Simulation summary

We ran PBEsol on Zn2TiSnO6 [R3] and found that its lowest optical-branch frequency at the BZ center (negative for an imaginary mode) is 117.1 cm^-1.

When HfZrPt4Ni2 [I4/mmm] is calculated with PBEsol, the bulk modulus is 235 GPa.

We ran r2SCAN on Sc2SiTe [R-3m] and found that its density of states N(E) averaged over approximately E_F ± 0.4 eV is 0.188 states/eV per atom.

We ran r²SCAN+SOC on TiZrTa2Si2 [I4mm] and found that its cell volume per atom is 17 Å3/atom.

We ran HSE06 on Ta5WCN5 [P3m1] and found that its ΔE_f is -0.9 eV per atom.

When GeVAsO6 [P312] is calculated with r2SCAN (remark: without LO-TO splitting), the top zone-centre optical mode is 704 cm^-1.

When A15 Cr3Ge is calculated with r2SCAN (remark: without LO-TO splitting), the top zone-centre optical mode is 330 cm^-1.

When Mg3Hf4Zr2 [P-1] (at 2 GPa) is calculated with r2SCAN, the density of states N(E) averaged over approximately E_F ± 0.2 eV is 0.494 states/eV per atom.

When SP2O6F2 [P-3] is calculated with HSE06+D3, the theoretical electronic band gap is 4.6 eV.

When Mo3Se4Te2 [P-3m1] is calculated with rVV10, the cell volume per atom is 23 Å3/atom.

When Hf2VMoGa2 [P-4m2] is calculated with PBEsol, the bulk modulus is 163 GPa.

We ran PBEsol on RbCsCaH4 [I4mm] and found that its C13 is 7.67 GPa, its C33 is 33.28 GPa, its C44 is 8.75 GPa, its Poisson's ratio ν_H in the Hill approximation is 0.224, its longitudinal acoustic velocity (polycrystalline average) is 3.422 km s⁻¹ and its transverse acoustic velocity v_T in polycrystalline form is 2.041 km s⁻¹.

We ran r²SCAN+SOC on In5N2PSbAs [Cm] (remark: doubtful: it includes the strain energy of another functional's geometry) and found that its enthalpy of mixing ΔH_mix from the Imm2 end members In5N2PAs2 and In5N2PSb2 is 1.622 meV/atom.

We ran PBEsol on CaZnGa2Al [I-4m2] (+3% biaxial strain in the (001) plane) (remark: without LO-TO splitting) and found that its top zone-centre optical mode is 264 cm^-1.

We ran HSE06 on B2PAs [P-4m2] and found that its theoretical electronic band gap is 1.8 eV.

When Ba2PdPtH8 [C2/m] is calculated with vdW-DF-cx (remark: without LO-TO splitting), the top zone-centre optical mode is 2062 cm^-1.